DFT results

r2SCAN predicts that TaMo2TiSi4 in Pmm2, no. 25 has an a-axis lattice constant of 3.115 Å, a b-axis length of 7.965 Å, a unit-cell parameter c of 4.785 Å, a density ρ of 7.457 g/cm3, an average nearest-neighbor distance of 2.591 Å and a d_min(Si–first shell) of 2.562 Å.
MACE-MPA-0 (machine-learned potential) predicts that Na2AgAsO4 in I-4 (remark: without LO-TO splitting) has a maximum zone-center phonon frequency (no LO-TO splitting) of 745 cm-1.
DSH gives InKO2 in P6_3/mmc, no. 194 (+1% biaxial strain in the (11-20) plane) a calculated Eg^dir of 5.164 eV.
HSE06 gives AlY3N in Pm-3m, no. 221 (+1.6% biaxial strain in the (111) plane) a mean atomic volume of 22.1 Å3/atom.
LAK predicts that PdCuSr2Ba2O4Se2 in I-4m2, no. 119 (remark: doubtful: it includes the strain energy of another functional's geometry) has a formation energy per atom of -2.01 eV/atom.
HSE06 gives V2ZrHf3N6 in P-6m2, no. 187 a density of electronic states g(E) within roughly 0.4 eV on either side of the Fermi level of 0.354 states/eV per atom.
rMS-RPBEl gives Li2CsSb in Pmmn, no. 59 (remark: doubtful: the cell isn't fully relaxed) a mean atomic volume of 34.0 Å3/atom.
PBEsol gives RbHS in Cmcm, no. 63 (-1% biaxial strain in the (001) plane) a lowest zone-center optical phonon frequency (negative if imaginary) of 48.32 cm-1, an ε∞ (isotropic average) of 3.021 and a zero-frequency electronic refractive index (directional average) of 1.738.
r2SCAN+rVV10 predicts that Pb2TeCl2 in C2/m, no. 12 has a mean atomic volume of 31.8 Å3/atom.
GW (G₀W₀@HSE06) predicts that CdIn2SiN4 in I-42m has a calculated energy gap of 1.78 eV.
HSE12 predicts that CsNa4CuO2Se in P4/mmm has a lowest zone-center optical phonon frequency (negative if imaginary) of 43.94 cm-1.
PET-OMAD-S (machine-learned potential) gives AgAlO2 in P63/mmc an average κL at 300 K of 39.16 W/m-K, an in-plane (⊥ c) lattice thermal conductivity at 300 K of 42.20 W/m-K, a κph ∥ c at 300 K of 33.06 W/m-K and an orientation-averaged phonon thermal conductivity at 300 K for isotopically pure material of 39.61 W/m-K.
LAK gives HgCdZn2Se4 in I-42m, no. 121 (remark: doubtful: it includes the strain energy of another functional's geometry) a formation energy per atom of -0.65 eV/atom.
r2SCAN+SOC gives Ag3ScY2 in P4/mmm, no. 123 a density of electronic states g(E) within roughly 0.2 eV on either side of the Fermi level of 0.619 states/eV per atom.
PBEsol predicts that LaCuSnS3 in Ama2 has a formation energy per atom of -1.11 eV/atom.
HISS predicts that In2ZnGeO6 in R3, no. 146 has a calculated energy gap of 4.31 eV.